According to GGA-PBEsol, neutral hydrogen in an interstitial position in WC-type TaN (36-atom cell) has a largest host-atom relaxation distance of 0.064 angstrom.
At the GGA-PBE level, a neutral native sodium interstitial in ordered Cs0.5Na0.5HO in Pm, monoclinic (48-atom cell) shows a largest host-atom relaxation distance of 1.020 angstrom.
At the GGA-PBE level, the neutral oxygen vacancy (site 3 of 4) in ordered HfSn0.25Ge0.25Si0.5O4 in P-4m2, tetragonal (24-atom cell) shows a largest host-atom relaxation distance of 0.493 angstrom.
According to GGA-PBEsol, the neutral oxygen vacancy (site 7 of 8) in ordered Ge0.5Sn0.25Si0.25O2 in P1, triclinic (36-atom cell) has a largest host-atom relaxation distance of 0.482 angstrom.
According to r²SCAN, neutral copper in an interstitial position in ordered InP0.2As0.8 in Cm, monoclinic (30-atom cell) has a largest host-atom relaxation distance of 0.080 angstrom.
According to rVV10, a neutral native tellurium interstitial in NbMoTe4 in P-6m2, hexagonal (24-atom cell) has a largest host-atom relaxation distance of 0.418 angstrom.
At the rVV10 level, neutral copper in an interstitial position in BaThBr6 in Pmma, orthorhombic (32-atom cell) shows a largest host-atom relaxation distance of 0.257 angstrom.
At the GGA-PBE level, neutral oxygen in an interstitial position in Fe in I4/mmm, tetragonal (32-atom cell) shows a largest host-atom relaxation distance of 0.153 angstrom.
According to r²SCAN, a neutral native hafnium interstitial in ordered Hf0.25Zr0.25Ti0.5Si2 in Cm, monoclinic (24-atom cell) has a largest host-atom relaxation distance of 2.217 angstrom.
At the GGA-PBEsol level, a neutral native gallium interstitial in stannite-type CuZn2GaSe4 (32-atom cell) shows a largest host-atom relaxation distance of 0.200 angstrom.
At the GGA-PBEsol level, neutral lithium in an interstitial position in NaCl-type YSb (32-atom cell) shows a largest host-atom relaxation distance of 0.189 angstrom.
At the PBE+D3(BJ) level, neutral hydrogen in an interstitial position in SnPtS3Se in P3m1, trigonal (under -0.8% of biaxial strain in the (0001) plane (on the ordered crystal's own axes), 24-atom cell) shows a largest host-atom relaxation distance of 0.142 angstrom.
At the GGA-PBE level, a neutral native oxygen interstitial in alpha-Al2O3 in R-3c, rhombohedral (40-atom cell) shows a largest host-atom relaxation distance of 0.731 angstrom.
At the GGA-PBEsol level, the neutral oxygen vacancy (site 3 of 6) in ordered Hf0.75Zr0.25O2 in Amm2, orthorhombic (24-atom cell) shows a largest host-atom relaxation distance of 0.115 angstrom.
At the GGA-PBEsol level, a neutral native titanium interstitial in MgTi2P2O10 in P2_1/c, monoclinic (30-atom cell) shows a largest host-atom relaxation distance of 0.310 angstrom.
According to GGA-PBEsol, a neutral native oxygen interstitial in ferroelectric LiTaO3 in R3c, rhombohedral (40-atom cell) has a largest host-atom relaxation distance of 0.758 angstrom.